DFT results

| Crystal | Case | Method | Remark | IR intensity per cell with the field normal to the surface [km/mol] |
|---|---|---|---|---|
| SiO$_{2}$(101) (α-cristobalite) terminated by 2.4 OH and 2.4 trimethylsilyloxy groups per nm² | band of the bend of OH bonded to Si (mixed with the Si-O stretch of OH bonded to Si; motion of the slab's own bonds; one mode per cell) at the reacting site before the step O-H* + SiMe3(NMe2) → O-SiMe3* + HNMe2, 1.6 nm² cell | r2SCAN+rVV10 | not checked against measurements; one of several forms of this termination; less sure, as it couples to atoms that were held | 97 |